Ni(CO)₄ on the Ni/Si-terminated (111) surface of NiSi at an initial I coverage of 4.3 atoms nm⁻², 1.16 nm² cell
functional: rev-vdW-DF2
Ni-C bond length within the adsorbate: 1.81 Å
C-O bond length within the adsorbate: 1.15 Å